Calculated properties

Task: estimate the ωB97M-V//r2SCAN+rVV10 result for the reaction Mo(C6H6)(C6H6·H)* + H2 → MoH(C6H6)(C6H6·H)* + H* (with that H on an atom that held the fragment, and then MoC12H14 leaves to the gas) on amorphous SiO2 with 4.1 OH per nm², carrying the product of O-H* + Mo(C6H6)2 → O-Mo(C6H6)(C6H6·H)* (1.45 nm² supercell) (remark: not checked against measurements; a lower path may exist; one patch of a glass that a learned potential made; the precursor's own reaction is doubtful; the slab has a lower form).
Answer: energy barrier with respect to the adsorbed state 0.68 eV and E_TS relative to the separated reactants 0.57 eV

Task: estimate the RPBE//r2SCAN+rVV10 result for the etch step (*Si)3SiH + HF(g) + NH3(g) → (*Si)3SiF + H2(g) + NH3(g) (HF replacing H, with NH3 as the proton's relay) on mono-H-terminated Si(111), one H per top-layer Si (1.15 nm² surface cell) (remark: r2SCAN+rVV10 missed its lab check on barriers).
Answer: reaction barrier with respect to the adsorbed reactant 0.97 eV, transition state energy with respect to the separated reactants 0.61 eV and backward barrier from the adsorbed product state 1.47 eV